Computed values

r²SCAN with HSE06 band edges gives an erbium-on-calcium substitution in B4CaS7 in Pmn2_1 (under the most favorable growth conditions for the defect) an E_form at the VBM (q = +1) of -0.56 eV, an E_form at the VBM (q = -1) of 4.77 eV and an E_form at the VBM (q = -2) of 8.39 eV. r²SCAN+rVV10 with HSE06 band edges predicts that interstitial H in SrAu2SnSe4 in I222 has a (+1/-1) charge transition level above the VBM of 0.36 eV and a (+1/-1) charge transition level below the CBM of 0.95 eV. r²SCAN+U predicts that a random substitutional alloy of Ti0.75V0.25O2 in C2/m has a mean nearest-neighbor V–O bond distance of 1.92 Å and a mean nearest-neighbor Ti–O bond distance of 1.95 Å. DFT (r2SCAN) gives the (10-11) Ba2Fe3LaO9 surface in P-3m1 (terminated by half a layer of FeO2, with O beneath, from the bulk band edges) a conduction band minimum below the vacuum level of 4.1 eV. r²SCAN+rVV10 with HSE06 band edges predicts that a fluorine vacancy in As2BaF12 in P1 (1a site at (0.89, 0.35, 0.21)) has a number of unpaired spins in charge state +1 of 0.00, a number of unpaired spins in charge state 0 of 1 and a number of unpaired spins in charge state -1 of 0.00. DFT (r2SCAN) predicts that the (001) surface of NdGeSi in Imma (ending in Ge over Nd) has an azimuthally averaged tensile surface stress of -1.2 N/m. r²SCAN with HSE06 band edges predicts that oxygen on the nitrogen site in H3NNaO3P in P6_3 (assuming phase equilibrium with the bulk decomposition products) has an E_form at the VBM (q = +1) of -1.95 eV and an E_form at the VBM (q = -1) of 5.64 eV. r²SCAN with HSE06 band edges gives a silver vacancy in kesterite Ag2GeS4Zn (growth environment most conducive to this defect, lattice site 2c (0, 0.5, 0.25)) an E_form at the VBM (q = +1) of 1.19 eV, an E_form at the VBM (q = 0) of 1.11 eV and an E_form at the VBM (q = -1) of 1.23 eV. r²SCAN with HSE06 band edges gives silver on the titanium site in Ag2O9Ti4 in C2/m (Wyckoff position 4i (0.3, 0, 0.61)) (remark: further charges may be stable) a zero-phonon energy for electron capture at a centre of charge -2 of 2.05 eV, a relaxation energy for electron capture in charge state -2 of 0.68 eV, a mean phonon energy ħω for electron capture at q = -2 of 64 meV, a lower limit on the Huang–Rhys factor for electron capture by a center of charge -2 of 10.6, a classical activation energy for non-radiative electron capture by a centre of charge -2 of 0.70 eV and a photoluminescence peak energy for radiative recombination of a conduction-band electron with the defect in charge state -2 of 1.37 eV. r²SCAN+rVV10 predicts that the (001) CrH16C8O2Br2 surface in P-1 (terminated by half a layer of H, with half a layer of H and C beneath) has a local magnetic moment of the topmost Cr atoms of 3.13 Bohr magnetons. r²SCAN with HSE06 band edges gives a lithium-on-strontium substitution in H8O8PtSr2 in P2_1/c (under the most favorable growth conditions for the defect) (remark: further charges may be stable) an E_form at the VBM (q = 0) of 1.65 eV and an E_form at the VBM (q = -1) of 3.15 eV. DFT (r2SCAN) predicts that the (0001) surface of CaTi4(PO4)6 in R-3 (ending in Ti over 3 O) has a surface energy of 0.8 J/m^2.